DFT results

## reaction BCl* + H* → HCl* + B* on Rh(111)
optB88-vdW//rev-vdW-DF2 results
remark: the same calculation in rev-vdW-DF2 missed its lab check
ΔE‡ from the separately adsorbed reactants: 2.05 eV